First-principles data

H_i point defect near the interface of a-HfO2 on a-SiO2, depth of 0.1 Å in amorphous HfO2 from interface 1, 1 O neighbor(s) in charge state +1, 1 Si neighbor(s) in charge state -1 by DFT-HSE06 (remark: one site in one model; a metastable level; the H stays a proton, with its electrons on the stack's own atoms; this method missed its lab check) => transition level above valence band of amorphous HfO2 (+1/0) 4.93 eV, transition level below conduction band of amorphous HfO2 (+1/0) 0.62 eV, transition level above valence band of amorphous SiO2 (+1/0) 5.77 eV, transition level below conduction band of amorphous SiO2 (+1/0) 1.70 eV
O_i point defect near the interface of a-HfO2 on a-Al2O3, in amorphous Al2O3, 4.9 Å away from interface 1, relaxed coordination 2 × Al + 1 × O in charge state 0 and 3 × Al in charge state -2 by TASK (remark: one site in one model; a metastable level in HSE06; the defect moves or rebonds away from this site; not converged with the cell's size; its depth differs with its charge; the same calculation in HSE06 missed its lab check) => transition level above valence band of amorphous HfO2 (0/-1) 1.59 eV, transition level above valence band of amorphous HfO2 (-1/-2) 1.15 eV